DFT results

compound & system & theory & remark & result \\
\hline
freestanding MgO thin film with (100) surfaces and 7 cation layers derived from the Fm-3m rocksalt structure & 3×3 lateral cell (79 Å²), no adsorbates, 1 substitutional Sr at Mg sites, dopants in cation layer 1 from the surface & PBEsol on r2SCAN+rVV10 geometries & not checked against measurements & solution energy (taking up rock-salt SrO and giving off rock-salt MgO) 0.187 eV per Sr; vacuum-level offset of the doped film minus that of the undoped film (dopant-side face relative to the opposite face) -0.99 eV \\
a free-standing (101) film of 6 cation layers cut from anatase (I41/amd) TiO2 & 2×1 cell, bare, doped with 1 Sr for Ti and 1 O vacancy per 39 Å² cell, dopants in the middle layers & r2SCAN on r2SCAN+rVV10 geometries & not checked against measurements & solution energy (taking up rock-salt SrO and giving off rutile TiO2) 1.338 eV per Sr; size of the change in the vacuum-level discontinuity caused by doping 0.43 eV \\